First-principles data

Formula	Case	Functional	Remark	Result
non-crystalline In–Ga–Zn oxide with [In]:[Ga]:[Zn] = 1:1:2	Zn atom (bonded to 3 O; to 4 O without the defect; 1.74 Å from the defect) at an O vacancy (charge 0; the missing O was bonded to 1 In, 1 Ga and 2 Zn; nearest metals Ga at 1.7 Å, Zn at 1.7 Å, In at 1.8 Å, Zn at 2.3 Å and In at 3.4 Å)	DFT-r2SCAN	not checked against measurements; a learned potential made the glass; with the core hole its sign may differ	initial-state Zn 1s binding-energy shift (relative to its element's mean in the defect-free film) 0.63 eV; initial-state Zn 1s binding-energy shift (relative to the same atom without the defect) 0.64 eV
Cu₂O(100) with 5.6 bridging OH/nm² (model of native copper oxide)	HfCl4 adsorbed on a full inhibitor layer of ethanol (bound by EtOH + OH* → C2H5O* + H2O; 5.6 per nm²), surface cell area 1.43 nm², p = 10 Pa	transition-state theory on optB88-vdW//r²SCAN+rVV10	not checked against measurements; with estimated vibrations	log10 of the equilibrium fractional coverage by the intact molecule, ignoring reactions (250 °C) -9.0
the reaction CH2CO* → CHCO* + H* on Pt(111)	-	rev-vdW-DF2	-	C-H distance in the transition state (breaking bond) 1.49 Å; magnitude of the transition state's imaginary frequency (rigid slab) 774 cm-1; net Bader charge on the adsorbate in the transition state -0.06 e; zero-point correction to the forward barrier -0.14 eV
H₂S on clean RuAl(110)	not dissociated, surface concentration 1.00E14 cm-2	r²SCAN+rVV10	at best metastable, as a reacted form is lower in r2SCAN+rVV10	deformation energy of the surface 0.19 eV; deformation energy of the adsorbate 0.01 eV; interaction energy of the deformed adsorbate and surface -1.51 eV; nonlocal dispersion term of the adsorption energy -0.22 eV; zero-point energy change on adsorption 0.10 eV; highest harmonic wavenumber of the adsorbate 2454 cm-1
amorphous InZnO_x (In/Zn = 1/3)	O atom (bonded to 4 Zn; 3.07 Å from the defect) at an O vacancy (charge 0; the missing O was bonded to 2 In and 1 Zn; nearest metals Zn at 1.6 Å, In at 1.9 Å, In at 2.3 Å, Zn at 2.7 Å and Zn at 3.1 Å)	DFT-r2SCAN	not checked against measurements; a learned potential made the glass; it may ionize in a larger cell; with the core hole its sign may differ	initial-state O 1s binding-energy shift (relative to its element's mean in the defect-free film) 0.22 eV; initial-state O 1s binding-energy shift (relative to the same atom without the defect) 0.03 eV
free-standing (101) slab of polar orthorhombic (Pca21) ZrO₂ with 12 cation layers	c-axis polarization, 37 Å² cell, 3 H₂O added to each surface, 1 H⁺ relocated from the positively poled to the negatively poled surface	r²SCAN+rVV10	the same calculation in HSE06 missed its lab check; sensitive to the arrangement of H; the k-mesh can miss a band edge	ionisation energy (from the bulk band edge, polarization's positive face) 5.52 eV; ionisation energy (from the bulk band edge, polarization's negative face) 5.38 eV
α-cristobalite SiO₂ (101) with silanol number αOH = 4.9 nm⁻² (single silanols)	O atom (in C8H21HfO4; bonded to H, C and Hf; donating an H bond to O) of reacted Hf(OEt)4 (turned into C8H21HfO4 (with H from the slab, on O)), at a coverage of 0.61/nm²	r²SCAN on r²SCAN+rVV10 geometries	other products may be lower	Bader charge of O (ground state) -1.25 e; Bader charge of O (with the core hole, counting its charge) -0.81 e; adsorbate's gain of Bader electrons with the core hole (which overstates the charge transfer) 0.08
SiO₂ film on Si₃N₄	Si atom (bonded to 4 N at 1.69 to 2.03 Å; 2.9 Å from the defect's centre; 5.2 Å into the amorphous Si3N4 from the interface) at an N vacancy (charge +1; 5.8 Å into the amorphous Si3N4 from the interface) in a stack	PBEsol ΔSCF on HSE06 geometries	atoms' shifts narrowly missed their lab check; one small model of the interface; atoms move off their sites; the frozen core made Si's shifts 12% too large in test molecules	core-level Si 2p binding-energy shift (relative to the mean line inside the amorphous Si3N4 without the defect) 1.05 eV; initial-state part of the Si 2p shift (relative to the mean line inside the amorphous Si3N4 without the defect) 1.19 eV; final-state (screening) part of the Si 2p shift (relative to the mean line inside the amorphous Si3N4 without the defect) -0.14 eV
non-crystalline In–Ga–Zn oxide with [In]:[Ga]:[Zn] = 1:3:2	H atom (neighbours Ga at 1.55 Å (which has 3 O); nearest O at 2.48 and 2.49 Å) at an O vacancy holding one H (charge 0; as H on metal; the missing O was bonded to 2 Ga and 1 Zn; nearest metals Zn at 1.4 Å, Ga at 1.9 Å, Ga at 2.3 Å, Zn at 3.1 Å and Zn at 3.7 Å)	HSE06 on r²SCAN geometries	not checked against measurements; a learned potential made the glass; this form is never the stable one in HSE06	isotropic ¹H hyperfine coupling 1.4 MHz; principal ¹H hyperfine value (smallest in size) 0.5 MHz; principal ¹H hyperfine value (middle in size) 0.6 MHz; principal ¹H hyperfine value (largest in size) 3.1 MHz
flat, uncovered (100) face of RhSi in the MnP structure, ending in a layer of Si atoms	cut leaving the top layer 0.73 Å over a (Si) layer, smallest surface repeat unit	DFT-r2SCAN	-	relaxation of the top interlayer spacing (negative if it contracts) 25.3 %
bare GaAs(001)-β2(2×4)	reaction AsH3(g) → AsH2* + H* (dissociative adsorption) at the two atoms of one dimer (bare As and bare As), top dimer, 2.55 nm² surface cell	r²SCAN+rVV10	the adsorbed state is at another site	zero-point correction to the activation barrier (from the adsorbed state) -0.09 eV; zero-point correction to the adsorption energy before reaction 0.06 eV
amorphous InGaZnO4 of low density (4.75 g/cm³)	In atom (neighbours O at 2.08, 2.09, 2.12 and 2.50 Å; H at 1.92 Å; nearest metal Ga at 3.21 Å; 1.92 Å from the defect) at an O vacancy holding one H (charge +1; as H on metal; the missing O was bonded to 3 In; nearest metals In at 2.2 Å, In at 2.2 Å, In at 3.0 Å, Zn at 3.2 Å and In at 3.7 Å)	LAK on r²SCAN geometries	such values missed their lab check, which had only other elements; a learned potential made the glass	quadrupole coupling C_Q of ¹¹⁵In -184 MHz; field-gradient asymmetry η 0.77